First-principles data

Sn(iPr)(NMe2)3 adsorbed on α-cristobalite SiO2(101) with 4.9 single silanols per nm² (adsorbed as the whole molecule, 0.61 per square nanometre) was studied in r2SCAN+rVV10 (remark: at best metastable, as a reacted form is lower in r2SCAN+rVV10), where its surface deformation energy equals 0.51 eV, its energy cost of distorting the adsorbate from its free geometry to its adsorbed geometry equals 0.09 eV, its adsorbate-surface interaction energy relative to the deformed fragments equals -1.73 eV and its ΔE_c,nl on adsorption (nonlocal dispersion term) equals -0.44 eV.